DFT results

The band of the rock of CH3 bonded to Si (the 2nd highest in wavenumber of 4 such; one mode per cell) at the reacting site after the step O-H* + SiMe3Cl → O-SiMe2Cl* + CH4 on α-cristobalite SiO2(101) surface with 4.9 single silanol groups per nm² (computational cell 1.6 nm² in area) was studied in rev-vdW-DF2 (remark: such values missed their lab check in r2SCAN+rVV10; the product may have lower forms), where its vibrational frequency in the harmonic approximation equals 815 cm-1.
Within RPBE at r2SCAN's lattice, interstitial carbon adjacent to a substitutional antimony atom in diamond cubic Si [Fd-3m, No. 227] (charge -1, Cs symmetry, local vibrational mode: the highest of 3) is found to have a harmonic frequency calculated in the 64-atom host supercell with one k-point of 1026 cm-1.